DFT results

* Hf2SnS6 (space group P-3m1, #164), at 1.5 GPa: optB88-vdW atomic volume 21.6 Å³/atom
* CaO2 (space group Cmcm, #63): HSE06+BSE binding energy of the lowest zero-momentum exciton 2.627 eV
* Ag2Ga2S3Te (space group C2, #5): DD-RSH-CAM theoretical energy gap 2.27 eV
* CaTiIr2 (space group P4/mmm, #123): HSE06 (remark: doubtful) mean magnitude of the group velocity on the Fermi surface 6.831 10⁵ m/s